DFT results

PBEsol run on IrNiSi4 [R-3m] finished: N(E) within ~0.2 eV of EF = 0.224 states/eV per atom
PBE run on ZrTi3O8 [C222] finished: atomic volume = 12.5 Å³ per atom